According to PET-OMat-S (machine-learned potential), ordered Mg₀.₅Zn₀.₅Ga₃ (P4/mmm) has an E_form of -0.02 eV per atom.